Computed values

[LAK ΔSCF on r2SCAN geometries] amorphous In-Ga-Zn oxide (In:Ga:Zn = 2:3:1), O atom (of a hydroxyl; neighbours Zn at 2.02 Å (which has 4 O), In at 2.19 Å (6 O), In at 2.25 Å (6 O); H at 1.017 Å; 1.02 Å from the defect) at interstitial H (charge +1; as a hydroxyl; nearest metals Ga at 2.5 Å, In at 2.6 Å, Zn at 2.7 Å, In at 2.8 Å and Ga at 2.8 Å) (remark: a learned potential made the glass; without the cell's charged background, about 0.2 eV higher per unit of positive charge): O 1s core-level binding energy shift relative to the O average in the defect-free film = 1.24 eV
[r2SCAN ΔSCF] a-In–Ga–Zn–O with cation ratio In:Ga:Zn = 4:1:1, O atom (neighbours In at 2.03 Å (which has 5 O), In at 2.12 Å (5 O), In at 2.17 Å (5 O); 2.7 Å from the defect) at an O vacancy (charge 0; the missing O was bonded to 3 In; nearest metals In at 1.7 Å, In at 2.1 Å, In at 2.5 Å, In at 3.1 Å and In at 3.1 Å) (remark: not checked against measurements; a learned potential made the glass; it may ionize in a larger cell): O 1s core-level binding energy shift relative to the O average in the defect-free film = -0.48 eV
[r2SCAN ΔSCF] a-In–Ga–Zn–O with cation ratio In:Ga:Zn = 1:3:6, O atom (of a hydroxyl; neighbours Ga at 1.96 Å (which has 5 O), Zn at 2.00 Å (4 O); H at 0.976 Å; 0.98 Å from the defect) at interstitial H (charge +1; as a hydroxyl; nearest metals Ga at 2.4 Å, Zn at 2.6 Å, Zn at 2.6 Å, Ga at 2.8 Å and Zn at 3.1 Å) (remark: a learned potential made the glass; without the cell's charged background, about 0.2 eV higher per unit of positive charge): O 1s core-level binding energy shift relative to the O average in the defect-free film = 1.25 eV
[HSE06 ΔSCF on r2SCAN+rVV10 geometries] hydroxylated anatase TiO2(001), with 4.7 terminal OH per nm², O atom (in ClMoO2; bonded to Mo; accepting an H bond from O) of the adsorbed product of the step O-H* + MoO2Cl2 → O-MoO2Cl* + HCl, coverage 0.78 per nm² (remark: not checked against measurements; the real surface's full reconstruction is left out; the product may have lower forms): O 1s BE shift (reference: O attached to Mo in MoO2Cl2 vapor) = -1.57 eV
[PBEsol ΔSCF on r2SCAN+rVV10 geometries] La2O3(0001) (hexagonal phase, clean surface), surface O atom (bonded to 2 La, and to C of the adsorbate; 0.9 Å above the adsorbate-free surface's top heavy atom) beside intact adsorbed HCOOH, coverage 0.83 × 10¹⁴ cm⁻² (remark: its lab check passed, but had no case like this; the substrate's O line converged slowly; at best metastable, as a reacted form is lower; a bond of the surface opens; a little less sure, as it converged slowly): oxygen 1s core-electron binding energy shift (ΔCEBE) from the same level in the substrate = 1.87 eV
[HSE06 ΔSCF on r2SCAN geometries] amorphous In-Zn oxide (In:Zn = 2:1), O atom (neighbours Zn at 1.96 Å (which has 4 O), In at 2.18 Å (5 O), In at 2.19 Å (6 O), In at 2.20 Å (5 O); 2.42 Å from the defect) at an O vacancy (charge +2; the missing O was bonded to 2 In and 2 Zn; nearest metals Zn at 2.1 Å, In at 2.4 Å, Zn at 2.5 Å, In at 2.7 Å and In at 3.2 Å) (remark: not checked against measurements; a learned potential made the glass; without the cell's charged background, about 0.2 eV higher per unit of positive charge): O 1s core-level binding energy shift relative to the O average in the defect-free film = 0.17 eV
[r2SCAN ΔSCF on HSE06 geometries] Si(110)/SiO2/HfO2 stack, O atom (bonded to 3 Hf at 2.02 to 2.28 Å; 5.2 Å from the defect's centre; 3.2 Å into the amorphous HfO2 from the SiO2/HfO2 interface nearest the channel's lower face) at interstitial H (charge +1; 5.2 Å into the amorphous HfO2 from the SiO2/HfO2 interface nearest the channel's lower face) in a stack (remark: atoms' shifts narrowly missed their lab check; one small model of the interface; includes a wider rearrangement of the stack; a final state kept from drawing electrons into an empty level; includes this model's interface dipole): O 1s core-level shift relative to the mean binding energy inside the defect-free amorphous SiO2 on the channel's upper face = -1.31 eV
[HSE06 ΔSCF on r2SCAN geometries] amorphous InGaO_x (In/Ga = 1/5), hydroxyl's O at interstitial H (charge -1; with two electrons trapped on metals) (remark: a learned potential made the glass; without the cell's charged background, about 0.2 eV higher per unit of positive charge; some sites may ionize in a larger cell; some sites aren't minima in HSE06; most sites include a lasting rearrangement of the glass; most sites are probably less stable than at charge +1): average O 1s BE shift for the 3 sites with 1 In and 2 Ga nearest neighbors (vs. the O mean in the defect-free film) = 1.30 eV
[HSE06 ΔSCF] monoclinic HfO2(001) on amorphous SiO2, O atom (bonded to 1 Si at 1.62 Å and 2 Hf at 2.19 to 2.23 Å; 2.3 Å from the defect's centre; at the interface) at an O vacancy (charge +1; spin moment 1 μB; 0.7 Å into the monoclinic HfO2 from the interface) in a stack (remark: atoms' shifts narrowly missed their lab check; one small model of the interface; the mean of any spin-split line): O 1s binding energy shift with respect to the average peak position within the monoclinic HfO2 without the defect = 1.46 eV
[PBEsol ΔSCF on HSE06 geometries] SiO2/4H-SiC structure (polar faces) after nitridation, O atom (bonded to 1 C at 1.43 Å and 1 Si at 1.62 Å with an angle of 137°; 2.6 Å from the defect's centre; 0.6 Å into the amorphous SiO2 from the interface at the C face (000-1) of 4H-SiC) at interstitial H (charge +1; 0.1 Å into the amorphous SiO2 from the interface at the C face (000-1) of 4H-SiC) in a stack (remark: atoms' shifts narrowly missed their lab check; one small model of the interface): ΔE_B(O 1s) relative to the same atom in the defect-free system = 0.54 eV, O 1s ΔBE, initial-state part (with defect minus without, same atom) = 0.62 eV, core-hole screening contribution to the O 1s shift with respect to the same atom in the absence of the defect = -0.08 eV
[HSE06 ΔSCF on r2SCAN geometries] amorphous GaZnO_x (Ga/Zn = 2/1), O atom (neighbours Ga at 1.79 Å (which has 4 O), Ga at 1.88 Å (4 O), Ga at 1.98 Å (3 O); 3.05 Å from the defect) at an O vacancy holding one H (charge -1; as H on metal; the missing O was bonded to 3 Ga; nearest metals Ga at 1.5 Å, Ga at 1.7 Å, Ga at 2.1 Å, Zn at 3.6 Å and Ga at 3.6 Å) (remark: not checked against measurements; a learned potential made the glass; metals trap two of the electrons; without the cell's charged background, about 0.2 eV higher per unit of positive charge): O 1s core-level binding energy shift relative to the O average in the defect-free film = -0.15 eV
[PBEsol ΔSCF on r2SCAN geometries] m-HfO2, Mg incorporated on the Hf sublattice complexed with the Li interstitial, charge -1, atom: O with 1 Li at 2.02 Å, 2 Hf at 2.03 to 2.11 Å and 1 Mg at 2.17 Å, 2.0 Å from the defect (remark: such values missed their lab check): O 1s BE shift referenced to the same crystallographic site in the pristine host = -0.59 eV, ΔE_B(O 1s) relative to the perfect-crystal O site average = -0.83 eV
[LAK ΔSCF on r2SCAN geometries] a-In–Ga–Zn–O with cation ratio In:Ga:Zn = 1:4:1, O atom (of a hydroxyl; neighbours Ga at 1.90 Å (which has 4 O), Ga at 2.05 Å (5 O); H at 0.984 Å; 0.98 Å from the defect) at interstitial H (charge +1; as a hydroxyl; nearest metals Ga at 2.4 Å, Ga at 2.4 Å, Ga at 2.8 Å, Zn at 3.0 Å and Ga at 3.1 Å) (remark: a learned potential made the glass; without the cell's charged background, about 0.2 eV higher per unit of positive charge): O 1s core-level binding energy shift relative to the O average in the defect-free film = 1.91 eV
[r2SCAN ΔSCF on r2SCAN+rVV10 geometries] SiO2(101) (α-cristobalite, OSiMe3: 2.4 nm⁻², OH: 2.4 nm⁻²), O atom (in a molecule with no bond to the surface; bonded to P; accepting an H bond from O) of intact adsorbed BuPO3H2, coverage 0.61 × 10¹⁴ cm⁻² (remark: not checked against measurements; one of several forms of this termination): core-level O 1s binding-energy shift (relative to O bonded to P in gaseous BuPO3H2) = -0.88 eV, initial-state part of the O 1s shift (relative to O bonded to P in gaseous BuPO3H2) = 0.18 eV, final-state (screening) part of the O 1s shift (relative to O bonded to P in gaseous BuPO3H2) = -1.06 eV
[r2SCAN ΔSCF on r2SCAN+rVV10 geometries] bare 4H-SiC(11-20), O atom (in CH3O; bonded to C, and to Si of the surface) of reacted MeOH (split into CH3O (on Si) and H (on C)), coverage 0.93 per nm² (remark: not checked against measurements; other products may be lower): O 1s core-level shift relative to O bonded to H and C in gas-phase methanol = -2.46 eV, initial-state part of the O 1s shift (relative to O bonded to H and C in gaseous MeOH) = 0.25 eV, final-state (screening) part of the O 1s shift (relative to O bonded to H and C in gaseous MeOH) = -2.71 eV
[PBEsol ΔSCF on HSE06 geometries] amorphous Al2O3 on amorphous SiO2, O atom (bonded to 1 H at 0.96 Å and 2 Al at 1.80 to 1.88 Å; bonded to the added H; 3.0 Å into the amorphous Al2O3 from the interface) at an O vacancy with added 2 H (charge +4; 2.4 Å into the amorphous Al2O3 from the interface) in a stack (remark: atoms' shifts narrowly missed their lab check; one small model of the interface; includes a wider rearrangement of the stack; an unsure alignment; atoms move off their sites; the passivant doesn't stay bonded at the defect): ΔE_B(O 1s) relative to the same atom in the defect-free system = 3.59 eV, O 1s ΔBE, initial-state part (with defect minus without, same atom) = 3.12 eV, core-hole screening contribution to the O 1s shift with respect to the same atom in the absence of the defect = 0.47 eV